DFT results

When the loss of one H atom from adsorbed CH3CNC(CH2)CH2 to the Co/Si-terminated CoSi2(110) surface, leaving CH2C(CH2)NCCH2* and H* is calculated with harmonic transition-state theory on r2SCAN+rVV10//rev-vdW-DF2 (remark: the same calculation in rev-vdW-DF2 missed its lab check on barriers; the surface itself rearranges), the decadic logarithm of the forward rate coefficient in s⁻¹ at 200 °C is 8.0, the decadic logarithm of the forward rate coefficient in s⁻¹ at 300 °C is 8.8 and the decadic logarithm of the forward rate coefficient in s⁻¹ at 400 °C is 9.4.
When the reaction Ni(CH2CHCH2)(Cp)* → Ni(cyclo[CCHCHCHCH])(CH2CHCH2)* + H* on Ni/Si-terminated NiSi(111) precovered with 2.6 N(CH3)2 per nm² (1.16 nm² cell) is calculated with harmonic transition-state theory on optB88-vdW//rev-vdW-DF2 (remark: the same calculation in rev-vdW-DF2 missed its lab check on clean surfaces' barriers; the layer rearranges into a higher form than its reference, and a lower one may exist; the barrier may be too high, as the path starts above the reactants' lowest state; may be too fast, as any rise to the separated fragments isn't counted), the decadic logarithm of the forward rate coefficient in s⁻¹ at 200 °C is 0.5, the decadic logarithm of the forward rate coefficient in s⁻¹ at 300 °C is 2.6 and the decadic logarithm of the forward rate coefficient in s⁻¹ at 400 °C is 4.0.
When the reaction Al(CH3)3* + NiCl2* → Al(CH3)3Cl* + NiCl* on Al-terminated NiAl(100) is calculated with harmonic transition-state theory on optB88-vdW//rev-vdW-DF2 (remark: the same calculation in rev-vdW-DF2 missed its lab check on barriers; only an estimate, as no saddle converged; further bonds break past the saddle), the log10(kf/s⁻¹) at 200 °C, per site at unit coverages is 11.0, the log10(kf/s⁻¹) at 300 °C, per site at unit coverages is 11.4 and the log10(kf/s⁻¹) at 400 °C, per site at unit coverages is 11.7.
We ran harmonic transition-state theory on r2SCAN+rVV10//rev-vdW-DF2 on the reaction CH3CH2OH* → CH2CH2OH* + H* on Ir(111) precovered with 1.9 (Cp) per nm² (1.61 nm² cell) (remark: the same calculation in rev-vdW-DF2 missed its lab check on clean surfaces' barriers; the layer has a lower arrangement that the search missed) and found that its decadic logarithm of the forward rate coefficient in s⁻¹ at 200 °C is 5.2, its decadic logarithm of the forward rate coefficient in s⁻¹ at 300 °C is 6.3, its decadic logarithm of the forward rate coefficient in s⁻¹ at 400 °C is 7.2 and its lg(k_rev/s⁻¹) at 300 °C, site-normalised, unit coverages is 4.4.
We ran harmonic transition-state theory on RPBE//rev-vdW-DF2 on the reaction Ru(Cp)* + O* → Ru* + cyclo[CH(O)CHCHCHCH]* on Ru(10-15) (remark: an adsorbate's ring lies on the surface, and has nearly left its metal; the saddle is only one stage's, and another may be higher; the barrier may be far too high, as the path may not begin at the reactant's lowest pose; DFT didn't follow the whole path) and found that its log10(kf/s⁻¹) at 200 °C, per site at unit coverages is -12.9, its log10(kf/s⁻¹) at 300 °C, per site at unit coverages is -8.4 and its log10(kf/s⁻¹) at 400 °C, per site at unit coverages is -5.2.
When the loss of one F atom from adsorbed SiF3N(CH3)2 to the Si/Ti-terminated Ti5Si3(0001) surface, leaving SiF2N(CH3)2* and F* is calculated with harmonic transition-state theory on rev-vdW-DF2 (remark: this method missed its lab check on barriers; the program warned about an electronic state; the barrier may be too low, as DFT didn't follow the whole path), the decadic logarithm of the forward rate coefficient in s⁻¹ at 200 °C is 11.9, the decadic logarithm of the forward rate coefficient in s⁻¹ at 300 °C is 12.1, the decadic logarithm of the forward rate coefficient in s⁻¹ at 400 °C is 12.2, the lg(k_rev/s⁻¹) at 300 °C, site-normalised, unit coverages is -1.3 and the log10 γ at 300 °C, γ = reaction probability per gas-surface collision is 0.0.
We ran harmonic transition-state theory on RPBE//rev-vdW-DF2 on the Al–Cl bond cleavage AlCl* → Al* + Cl* on the Al/Ru-terminated (110) face of RuAl and found that its decadic logarithm of the forward rate coefficient in s⁻¹ at 200 °C is 2.5, its decadic logarithm of the forward rate coefficient in s⁻¹ at 300 °C is 4.2, its decadic logarithm of the forward rate coefficient in s⁻¹ at 400 °C is 5.5, its lg(k_rev/s⁻¹) at 300 °C, site-normalised, unit coverages is 11.2 and its log10 γ at 300 °C, γ = reaction probability per gas-surface collision is 0.0.
When *Rh(CH2CHCHCH) → *Rh + *CH2CHCHCH on Rh(100) is calculated with harmonic transition-state theory on optB88-vdW//rev-vdW-DF2 (remark: the same calculation in rev-vdW-DF2 missed its lab check on barriers), the decadic logarithm of the forward rate coefficient in s⁻¹ at 200 °C is 9.2, the decadic logarithm of the forward rate coefficient in s⁻¹ at 300 °C is 9.7, the decadic logarithm of the forward rate coefficient in s⁻¹ at 400 °C is 10.1 and the lg(k_rev/s⁻¹) at 300 °C, site-normalised, unit coverages is 9.3.
We ran harmonic transition-state theory on r2SCAN+rVV10//rev-vdW-DF2 on the reaction Al(N(CH3)2)2(Cp)* → Al(N(CH3)2)(Cp)* + N(CH3)2* on Al/Cu-terminated θ-CuAl2(101) (remark: the same calculation in rev-vdW-DF2 missed its lab check on barriers; the surface itself rearranges) and found that its decadic logarithm of the forward rate coefficient in s⁻¹ at 200 °C is 8.8, its decadic logarithm of the forward rate coefficient in s⁻¹ at 300 °C is 9.7 and its decadic logarithm of the forward rate coefficient in s⁻¹ at 400 °C is 10.3.
When Ni(CO)4* → Ni(CO)3* + CO* on H-precovered, Si-terminated NiSi2(111) (5.2 H/nm²) (1.15 nm² cell) is calculated with harmonic transition-state theory on r2SCAN+rVV10//rev-vdW-DF2 (remark: the same calculation in rev-vdW-DF2 missed its lab check on clean surfaces' barriers; an adsorbed state may be short-lived; may be too fast, as any rise to the separated fragments isn't counted), the decadic logarithm of the forward rate coefficient in s⁻¹ at 200 °C is 9.4, the decadic logarithm of the forward rate coefficient in s⁻¹ at 300 °C is 9.8 and the decadic logarithm of the forward rate coefficient in s⁻¹ at 400 °C is 10.0.
When the reaction Mo(acac)3* → Mo(acac)2* + acac* on Mo(110) precovered with 8.0 CO per nm² (1.75 nm² cell, acac: acetylacetonate) is calculated with harmonic transition-state theory on rev-vdW-DF2 (remark: this method missed its lab check on clean surfaces' barriers; a lower path may have been missed; may be too fast, as any rise to the separated fragments isn't counted), the decadic logarithm of the forward rate coefficient in s⁻¹ at 200 °C is 9.3, the decadic logarithm of the forward rate coefficient in s⁻¹ at 300 °C is 10.2 and the decadic logarithm of the forward rate coefficient in s⁻¹ at 400 °C is 10.8.
When the reaction TiF4* → TiF3* + F* on Al-terminated Al3Ti(110) precovered with 3.6 CH3CH(CH2)CH3 per nm² (1.4 nm² cell) is calculated with harmonic transition-state theory on rev-vdW-DF2 (remark: this method missed its lab check on clean surfaces' barriers; the saddle has no imaginary mode on a rigid slab; the layer rearranges into a higher form than its reference, and a lower one may exist; may be too fast, as any rise to the separated fragments isn't counted), the decadic logarithm of the forward rate coefficient in s⁻¹ at 200 °C is 4.1, the decadic logarithm of the forward rate coefficient in s⁻¹ at 300 °C is 5.7, the decadic logarithm of the forward rate coefficient in s⁻¹ at 400 °C is 6.8 and the log10 of the reactive sticking coefficient at 300 °C, neglecting site blocking by the layer is -0.4.
We ran harmonic transition-state theory on rev-vdW-DF2 on the reaction Hf(N(CH3)2)4(NH)* → Hf(N(CH3)2)3(NH)* + N(CH3)2* on Hf/N-terminated HfN(100) (remark: this method missed its lab check on barriers) and found that its decadic logarithm of the forward rate coefficient in s⁻¹ at 200 °C is 6.9, its decadic logarithm of the forward rate coefficient in s⁻¹ at 300 °C is 8.1, its decadic logarithm of the forward rate coefficient in s⁻¹ at 400 °C is 8.8 and its lg(k_rev/s⁻¹) at 300 °C, site-normalised, unit coverages is 2.6.
We ran harmonic transition-state theory on rev-vdW-DF2 on the reaction CH2CNHCH* → CH2CNHC* + H* on Ni(111) (remark: this method missed its lab check on barriers) and found that its decadic logarithm of the forward rate coefficient in s⁻¹ at 200 °C is 6.1, its decadic logarithm of the forward rate coefficient in s⁻¹ at 300 °C is 7.4, its decadic logarithm of the forward rate coefficient in s⁻¹ at 400 °C is 8.3 and its lg(k_rev/s⁻¹) at 300 °C, site-normalised, unit coverages is 7.5.
When the reaction Al(Me-amd)(CH3)2* → Al(Me-amd)(CH3)* + CH3* on Al/Cu-terminated η2-CuAl(001) (axes b < c < a) (Me-amd: N,N'-dimethylacetamidinate) is calculated with harmonic transition-state theory on r2SCAN+rVV10//rev-vdW-DF2 (remark: the same calculation in rev-vdW-DF2 missed its lab check on barriers), the decadic logarithm of the forward rate coefficient in s⁻¹ at 200 °C is 9.8, the decadic logarithm of the forward rate coefficient in s⁻¹ at 300 °C is 10.5, the decadic logarithm of the forward rate coefficient in s⁻¹ at 400 °C is 11.0, the lg(k_rev/s⁻¹) at 300 °C, site-normalised, unit coverages is 3.2 and the log10 γ at 300 °C, γ = reaction probability per gas-surface collision is 0.0.
We ran harmonic transition-state theory on r2SCAN+rVV10//rev-vdW-DF2 on CH2C(O)CHC* → CH2CCHC* + O* on the Al-terminated Ni2Al3(10-11) surface (remark: the same calculation in rev-vdW-DF2 missed its lab check on barriers) and found that its decadic logarithm of the forward rate coefficient in s⁻¹ at 200 °C is -1.2, its decadic logarithm of the forward rate coefficient in s⁻¹ at 300 °C is 1.4, its decadic logarithm of the forward rate coefficient in s⁻¹ at 400 °C is 3.3 and its lg(k_rev/s⁻¹) at 300 °C, site-normalised, unit coverages is -4.6.
We ran harmonic transition-state theory on r2SCAN+rVV10//rev-vdW-DF2 on the reaction Al(C2H5)3* + ZrCl4* → Al(C2H5)3Cl* + ZrCl3* on Al-terminated D023-ZrAl3(110) (remark: the same calculation in rev-vdW-DF2 missed its lab check on barriers; further bonds break past the saddle) and found that its log10(kf/s⁻¹) at 200 °C, per site at unit coverages is -4.3, its log10(kf/s⁻¹) at 300 °C, per site at unit coverages is -1.2, its log10(kf/s⁻¹) at 400 °C, per site at unit coverages is 0.9 and its lg(k_rev/s⁻¹) at 300 °C, site-normalised, unit coverages is 7.0.